Computed values

Task: estimate the DFT (r2SCAN) result for ScCrW4 in Cm.
Answer: average distance between Cr and its 12 nearest neighbours 2.820 angstrom and average distance between W and its 12 nearest neighbours 2.858 angstrom